Simulation summary

[r²SCAN] MgPd3Cu2, (10-10) film, about 7 Å thick ({211} on the underlying cubic axes), with Ni for the outermost Cu (remark: doubtful: the cell isn't fully relaxed): workfunction = 4.54 eV
[HSE] YHfSb (P4/nmm, no. 129), (001) slab, d_slab = 8.1 Å: workfunction = 2.13 eV